First-principles data

Crystal  System  Method  Remark  Result
a-SiO2 (4.1 OH/nm²)  reaction O-H* + Ru(EtCp)2 → O-Ru(EtCp)* + EtCpH (Ru(EtCp)2 = bis(ethylcyclopentadienyl)ruthenium) at a full inhibitor layer of CF3COOH (bound by CF3COOH + OH* → C2O2F3* + H2O; 3.4 per nm²), 1.45 nm² supercell  r²SCAN+rVV10  not checked against measurements; a higher saddle may lie on the way; from a constrained structure, not a true saddle; one patch of a glass that a learned potential made; the slab has a lower form  transition-state energy (relative to the separated reactants) 2.65 eV
amorphous Si3N4 with 4.3 NH2 and 4.3 NH per nm²  reaction N-H* + MoCl5 → N-MoCl4* + HCl at a full inhibitor layer of dichlorodimethylsilane (bound by SiMe2Cl2 + H* → SiC2H6Cl* + HCl; 2.6 per nm²), less one molecule per cell,, 1.16 nm² cell  HSE06-D3(BJ)//r²SCAN+rVV10  not checked against measurements; its edge-sharing tetrahedra may be unusually reactive; one patch of a glass that a learned potential made; the slab has a lower form  transition-state energy (relative to the separated reactants) -0.27 eV; activation barrier (from the adsorbed state) 1.12 eV; shift of the transition-state energy by the inhibitor (inhibited less uninhibited surface, each at its best site) 1.00 eV; reaction energy (from the separated reactants to the adsorbed products) -1.41 eV; reaction energy (from the separated reactants to the separated products) -1.06 eV
clean (0001) facet of Ru  reaction [C2F3O2]* + Hf(NMe2)4 → NMe2* + [C2F3O2]Hf(NMe2)3* (Hf(NMe2)4 = tetrakis(dimethylamido)hafnium) at a full inhibitor layer of CF3COOH (bound by CF3COOH → C2O2F3* + ½ H2; 6.3 per nm²), 1.57 nm² supercell  optB88-vdW//r²SCAN+rVV10  not checked against measurements; from a constrained structure, not a true saddle; its electronic state is in doubt  transition-state energy (relative to the separated reactants) 5.25 eV
clean (110) facet of W  reaction [C2H5S]* + HfCp(NMe2)3 → NMe2* + [C2H5S]Hf(C5H5)(NMe2)2 (HfCp(NMe2)3 = (cyclopentadienyl)tris(dimethylamido)hafnium) at a full inhibitor layer of ethanethiol (bound by EtSH → C2H5S* + ½ H2; 6.1 per nm²), 1.48 nm² supercell  r²SCAN+rVV10  not checked against measurements; from a constrained structure, not a true saddle  transition-state energy (relative to the separated reactants) 5.70 eV; activation barrier (from the adsorbed state) 6.21 eV
a-Al2O3 (7.2 OH/nm²)  reaction [C2H5O]* + Ru(tmm)(CO)3 → [C2H5O]Ru(tmm)(CO)2* + CO (Ru(tmm)(CO)3 = tricarbonyl(trimethylenemethane)ruthenium) at a full inhibitor layer of ethanol (bound by EtOH + OH* → C2H5O* + H2O; 5.4 per nm²), less one molecule per cell,, 1.11 nm² supercell  optB88-vdW//r²SCAN+rVV10  not checked against measurements; a spectator ligand has slipped on or left its metal; from a constrained structure, not a true saddle; one patch of a glass that a learned potential made; the slab has a lower form; the true top may be higher  transition-state energy (relative to the separated reactants) 1.29 eV; activation barrier (from the adsorbed state) 2.22 eV